Simulation summary

Crystal & Symmetry & Functional & Remark & Energy of mixing from Se and S in the P3121 structure [meV/atom] \\
\hline
SeS$_{3}$ & P3$_{1}$21, no. 152 & PBE0 & doubtful: it includes the strain energy of another functional's geometry & 30.87 \\